Calculated properties

According to r²SCAN+rVV10, Sr2Pt (space group Fm-3m) has a volume of 32.5 Å³ per atom.